## glassy InGaZnO4, In atom (bonded to 5 O and 1 H; to 6 O without the defect; 2.16 Å from the defect) at an O vacancy holding two H (charge +2; as one H on metal and a hydroxyl; the missing O was bonded to 3 In and 1 Zn; nearest metals Zn at 1.7 Å, In at 2.2 Å, In at 2.3 Å, In at 2.5 Å and Zn at 3.0 Å)
LAK on r²SCAN geometries results
remark: such values missed their lab check, which had only other elements; a learned potential made the glass
quadrupole coupling constant C_Q of ¹¹⁵In: -197 MHz